| compound | symmetry | measured | method | remark | Debye temperature (elastic) [K] |
|---|---|---|---|---|---|
| Sn2GeSi5 | Cmm2 | - | GFN1-xTB (tight binding) | - | 328.4 |
| In2Sc3N5 | #139 | - | DFT-PBE | - | 641.2 |
| AlIn2N3 | #156 | - | DFT-PBEsol | - | 454.3 |
| TiHf3N4 | #65 | - | DFT-PBEsol | - | 560.3 |
| FeNiSb | #216 | - | DFT-PBEsol | not the ground state | 246.7 |
| Rh2FeMn | #123 | - | MACE-MPA-0 (machine-learned potential) | - | 364.4 |
| TaAlPb2O6 | #123 | - | DFT-PBEsol | - | 481.7 |
| trichromium silicide | #225 | Cr3Si (Pm-3n): Debye temperature = 439 K (film, from parallel-resistor fit to resistivity curve, Bloch-Grüneisen resistivity fit) | DFT-PBEsol | - | 551.8 |
| Cu3AgO2 | #166 | - | AM05 | - | 158.5 |
| NiRu2Zn | P4/mmm | - | DFT-PBEsol | - | 330.3 |
| Ga2InAsSb2 | #8 | - | MACE-MPA-0+D3(BJ) (machine-learned potential) | - | 219.0 |
| hcp aluminium | - | Al (phase not stated): Debye temperature = 398 K (19 to 773 K, calorimetric, heat capacity Debye fit) | DFT-PBEsol | - | 381.0 |